Calculated properties

KTlPb2S3 (space group C2/m); r²SCAN+rVV10; density 5.74 g/cm³; cohesive energy 3.39 eV/atom